Calculated properties

| Compound | Space group | Method | Direct-transition absorption coefficient α(589 nm) [per μm] |
|---|---|---|---|
| Na2Ce2Br7 | Imm2, orthorhombic | r²SCAN+U shifted to the HSE06 gap | 4.8 |
| CsBeAuS2 | Cmme | r²SCAN+rVV10 shifted to the HSE06 gap | 3.1 |
| Rb2AuBr5 | I4mm, tetragonal | r²SCAN+rVV10 shifted to the HSE06 gap | 57 |
| K3Np2TiS6 | C2/m, monoclinic | r²SCAN shifted to the HSE06 gap | 14 |